Simulation summary

formula & symmetry & functional & remark & result \\
\hline
potassium disulfide & No. 189 & r2SCAN & signs depend on the cell's orientation & second-order non-linear optical coefficient d11 -0.11 pm/V \\
germanium monoxide & No. 19 & r2SCAN & signs depend on the cell's orientation & second-order non-linear optical coefficient d14 1.54 pm/V \\
YAsO3 & R3m & r2SCAN & signs depend on the cell's orientation & second-order non-linear optical coefficient d22 2.57 pm/V; second-order non-linear optical coefficient d33 2.57 pm/V; second-order non-linear optical coefficient d31 -0.51 pm/V \\
BaSn₃O₄ (barium tin oxide) & No. 190 & r2SCAN & signs depend on the cell's orientation & second-order non-linear optical coefficient d11 -1.54 pm/V \\